Simulation summary

r2SCAN with semicore states predicts that an O atom (bonded to 3 In and 1 Zn at 2.11 to 2.22 Å) in amorphous indium zinc oxide with an atomic In:Zn ratio of 2:1 (sample 7, generated by quenching, no defect introduced) (remark: such values missed their lab check; a learned potential made the glass) has a quadrupole coupling C_Q of ¹⁷O of 2.84 MHz.

HSE06 on r2SCAN geometries predicts that an O atom (bonded to 2 Ga and 1 Zn; 1.84 Å from the defect) at an O vacancy (charge +2; the missing O was bonded to 3 Ga; nearest metals Ga at 1.8 Å, Ga at 1.8 Å, Ga at 2.3 Å, Zn at 3.3 Å and Zn at 3.4 Å) in amorphous Ga-Zn oxide (Ga:Zn = 1:1) (remark: such values missed their lab check; a learned potential made the glass; includes a lasting rearrangement of the glass) has a quadrupole coupling C_Q of ¹⁷O of 6.03 MHz.

LAK on r2SCAN geometries gives an O atom (bonded to 2 In and 2 Zn at 1.99 to 2.27 Å) (the higher in coupling of 2 such) in amorphous oxide with a metal composition of In:Ga:Zn = 5:1:3 (sample 5, generated by quenching, no defect introduced) (remark: such values missed their lab check; a learned potential made the glass) a quadrupole coupling C_Q of ¹⁷O of 1.75 MHz.

r2SCAN predicts that an O atom (bonded to 1 In and 2 Ga; 3.34 Å from the defect) at interstitial H (charge +1; as a hydroxyl; nearest metals Ga at 2.3 Å, In at 2.4 Å, Ga at 2.5 Å, In at 2.7 Å and Ga at 2.8 Å) in amorphous indium gallium oxide with an atomic In:Ga ratio of 1:5 (remark: such values missed their lab check; a learned potential made the glass) has a quadrupole coupling C_Q of ¹⁷O of 3.91 MHz and a field-gradient asymmetry η of 0.09.

HSE06 on r2SCAN geometries gives an O atom (bonded to 2 Ga and 1 Zn; to 3 Ga and 1 Zn without the defect; 3.06 Å from the defect) at an O vacancy (charge +2; the missing O was bonded to 2 Ga and 1 Zn; nearest metals Ga at 2.1 Å, Zn at 2.1 Å, Ga at 2.5 Å, Zn at 2.8 Å and Ga at 3.1 Å) in amorphous gallium zinc oxide with an atomic Ga:Zn ratio of 2:1 (remark: such values missed their lab check; a learned potential made the glass; includes a lasting rearrangement of the glass) a quadrupole coupling C_Q of ¹⁷O of 4.25 MHz.

HSE06 on r2SCAN geometries gives an O atom (bonded to 2 In and 2 Zn; 3.61 Å from the defect) at an O vacancy holding two H (charge +2; as one H on metal and a hydroxyl; the missing O was bonded to 2 In and 2 Zn; nearest metals In at 2.1 Å, Zn at 2.1 Å, Zn at 2.4 Å, In at 2.8 Å and Zn at 3.0 Å) in amorphous indium zinc oxide with an atomic In:Zn ratio of 1:2 (remark: such values missed their lab check; a learned potential made the glass) a quadrupole coupling C_Q of ¹⁷O of -2.51 MHz.

LAK on r2SCAN geometries gives an O atom (bonded to 1 In, 1 Ga and 1 Zn at 1.82 to 2.13 Å) in amorphous oxide with a metal composition of In:Ga:Zn = 3:1:1 (sample 8, generated by quenching, no defect introduced) (remark: such values missed their lab check; a learned potential made the glass) a quadrupole coupling C_Q of ¹⁷O of 4.06 MHz.

r2SCAN gives an O atom (bonded to 1 In, 1 Ga and 1 Zn; 2.55 Å from the defect) at an O vacancy holding one H (charge -1; as H on metal; the missing O was bonded to 1 In and 2 Ga; nearest metals Ga at 1.9 Å, Ga at 2.0 Å, In at 2.3 Å, In at 3.0 Å and Zn at 3.5 Å) in amorphous oxide with a metal composition of In:Ga:Zn = 2:1:1 (remark: such values missed their lab check; a learned potential made the glass; it may ionize in a larger cell; metals trap two of the electrons, and in HSE06 such forms are almost never as stable as charge +1) a quadrupole coupling C_Q of ¹⁷O of 4.41 MHz and a field-gradient asymmetry η of 0.60.